DFT results

Task: estimate the r²SCAN with half a core hole result for an O atom (neighbours Ga at 1.91 Å (which has 3 O), Zn at 2.02 Å (4 O), Zn at 2.07 Å (4 O), Zn at 2.08 Å (4 O); 2.74 Å from the defect) at an O vacancy (charge 0; the missing O was bonded to 2 Ga and 1 Zn; nearest metals Ga at 1.4 Å, Ga at 1.5 Å, Zn at 2.8 Å, In at 2.9 Å and In at 3.4 Å) in InGaZnO4 with an amorphous structure (spectral broadening 1 eV, measured ZnO peak used as the energy calibration standard) (remark: not checked against measurements; a learned potential made the glass; includes a lasting rearrangement of the glass).
Answer: peak cross-section of the O K-edge absorption (1st of 3 peaks) 1.05 Mb, peak cross-section of the O K-edge absorption (2nd of 3 peaks) 1.24 Mb and peak cross-section of the O K-edge absorption (3rd of 3 peaks) 0.45 Mb